[DFT (PBEsol)] hafnium niobium phosphide HfNb2P (Cmcm), at p = 15 GPa: average DOS within approximately ±0.2 eV of the Fermi level = 0.473 states/eV per atom